DFT results

Task: estimate the PBEsol Born charges result for the cell's unreacted Si-H bonds (8, held in place) around the step Si-H* + HfCl4 → Si-HfCl3* + HCl on Si(111), with one H on each top Si atom (1.2 nm² cell) (remark: not checked against measurements; rough, from few k-points).
Answer: sum of the infrared intensities of their stretching vibrations before the step, for light polarized along the surface normal 91 km/mol